DFT results

[SG4] Hg4S2SeTe [Cm]: theoretical VBM–CBM gap = 0.00 eV